Computed values

Br-covered TiN(100) at a coverage of 2.8 Br atoms/nm², starting from the clean surface, surface unit cell of 0.71 nm²; r²SCAN+rVV10; mean Bader charge (added Br bonded to 1 Ti) -0.62 e; mean Br-Ti bond length (added Br bonded to 1 Ti) 2.465 Å
gaseous SiH3(vinyl)⁺, doublet, cation of: vinylsilane; ωB97X-D3(BJ); zero-point energy 1.759 eV
Ag1 Cl3 Cs1 [No. 139], r²SCAN geometry; LAK (remark: without dispersion, so weakly bound layers or chains may lie too far apart); ballistic conductance per area (across the (001) plane) 0.0593 ×10¹⁵ S/m²; ballistic conductance per area (across the (100) plane) 0.127 ×10¹⁵ S/m²; ballistic conductance per area (across the (110) plane) 0.121 ×10¹⁵ S/m²; ballistic conductance per area (across the (101) plane) 0.117 ×10¹⁵ S/m²; ballistic conductance per area (across the (111) plane) 0.119 ×10¹⁵ S/m²
amorphous In-Ga-Zn-O (In:Ga:Zn = 2:2:1), O atom (bonded to 2 In and 1 Ga; to 2 In and 2 Ga without the defect; 3.89 Å from the defect) at interstitial H (charge +1; as a hydroxyl; nearest metals Zn at 2.4 Å, In at 2.6 Å, In at 2.7 Å, Zn at 2.8 Å and Ga at 2.9 Å); HSE06 on r²SCAN geometries (remark: such values missed their lab check; a learned potential made the glass); quadrupole coupling C_Q of ¹⁷O 3.78 MHz
amorphous gallium zinc oxide with an atomic Ga:Zn ratio of 1:5, O atom (bonded to 1 Ga and 3 Zn; 3.06 Å from the defect) at an O vacancy (charge +2; the missing O was bonded to 4 Zn; nearest metals Zn at 2.1 Å, Zn at 2.3 Å, Zn at 2.3 Å, Zn at 2.4 Å and Zn at 2.9 Å); r²SCAN (remark: such values missed their lab check; a learned potential made the glass); quadrupole coupling C_Q of ¹⁷O 3.78 MHz; field-gradient asymmetry η 0.44
gas-phase reaction BH2(OMe) → BH2 + OMe; r²SCAN-D4//PBE0-D3(BJ) (remark: not checked against measurements); bond dissociation enthalpy at 298 K 554.1 kJ/mol
dissociative (e,2e) reaction of gas-phase MoF4(NH2) leading to neutral MoF3(NH2) and the F⁺ ion; PBE0-D3(BJ)//ωB97X-D3(BJ) (remark: not checked against measurements); thermochemical threshold energy at 0 K 21.95 eV
amorphous In-Ga-Zn-O (In:Ga:Zn = 2:1:1), In atom (bonded to 5 O; to 6 O without the defect; 3.53 Å from the defect) at an O vacancy (charge +2; the missing O was bonded to 3 In; nearest metals In at 2.2 Å, In at 2.5 Å, Ga at 2.7 Å, Zn at 2.7 Å and Zn at 2.8 Å); HSE06 on r²SCAN geometries (remark: such values missed their lab check, which had only other elements; a learned potential made the glass; includes a lasting rearrangement of the glass); quadrupole coupling C_Q of ¹¹⁵In -350 MHz
tantalum disilicide [No. 180], point defect Ru_Si, rich conditions defined by equilibrium with the elemental solids or by vacancy formation energies falling to zero, other intermetallic or compound phases disregarded; RPBE on r²SCAN geometries (remark: not checked against measurements); solution energy (Ta-rich, Ru from bulk Ru) 0.63 eV; solution energy (Si-rich, Ru from bulk Ru) 1.30 eV
alpha-germanium selenide, point defect C_Se; r²SCAN+rVV10; Bader charge of the C atom (defect charge 0) -1.31 e; Bader charge of the C atom (defect charge -2) -1.52 e
amorphous In3GaZn2O8 with an amorphous Al2O3 overlayer, O atom (bonded to 1 Ga at 1.81 Å, 1 Zn at 1.87 Å and 1 In at 2.15 Å; 4.9 Å from the defect's centre; 1.8 Å into the amorphous In3GaZn2O8 from the interface) at an O vacancy (charge 0; 0.1 Å into the amorphous In3GaZn2O8 from the interface) in a stack; PBEsol ΔSCF on HSE06 geometries (remark: atoms' shifts narrowly missed their lab check; one small model of the interface; not converged with the cell's size); core-level O 1s binding-energy shift (relative to the same atom without the defect) -0.23 eV; initial-state part of the O 1s shift (relative to the same atom without the defect) -0.22 eV; final-state (screening) part of the O 1s shift (relative to the same atom without the defect) -0.01 eV
elementary step CCHCHC(CH)CHC* + * → CCHCHC(C)CHC* + H* on Ru(0001); RPBE//rev-vdW-DF2 (remark: not checked against measurements); reaction energy (each species adsorbed separately) -0.19 eV
the reaction RhF2* + H* → RhF* + HF* on Al/Rh-terminated RhAl(110); harmonic transition-state theory on rev-vdW-DF2 (remark: this method missed its lab check on barriers; only an estimate, as no saddle converged; further bonds break past the saddle); log10 of the forward rate constant in s⁻¹ (200 °C, per site at unit coverages) -1.1; log10 of the forward rate constant in s⁻¹ (300 °C, per site at unit coverages) 1.6; log10 of the forward rate constant in s⁻¹ (400 °C, per site at unit coverages) 3.5; log10 of the backward rate constant in s⁻¹ (300 °C, per site at unit coverages) 10.4
amorphous InGaZnO4 of low density (5.24 g/cm³), O atom (bonded to 1 In and 2 Zn; to 2 In and 2 Zn without the defect; 3.13 Å from the defect) at an O vacancy holding two H (charge 0; as two H on metals; the missing O was bonded to 1 In, 1 Ga and 1 Zn; nearest metals Ga at 1.7 Å, Zn at 1.8 Å, In at 2.7 Å, Zn at 2.8 Å and In at 3.5 Å); HSE06 on r²SCAN geometries (remark: such values missed their lab check; a learned potential made the glass); quadrupole coupling C_Q of ¹⁷O 4.07 MHz
reaction Ir(EtCp)(chd)* → Ir(cyclo[C(CHCH3)CHCHCHCH])(chd)* + H* on Ir(111) precovered with 5.0 O per nm², 1.61 nm² cell, chd: 1,3-cyclohexadiene; optB88-vdW//rev-vdW-DF2 (remark: the same calculation in rev-vdW-DF2 missed its lab check on clean surfaces' barriers; an adsorbed state may be short-lived); activation barrier from the adsorbed reactant 0.79 eV
HI(a) → H(a) + I(a) step on a hexagonal MoSi2(10-11) slab terminated by Si; harmonic transition-state theory on RPBE//rev-vdW-DF2; log10 of the forward rate constant in s⁻¹ (200 °C) 11.1; log10 of the forward rate constant in s⁻¹ (300 °C) 11.2; log10 of the forward rate constant in s⁻¹ (400 °C) 11.3; log10 of the reaction probability per collision from the gas (300 °C) -4.3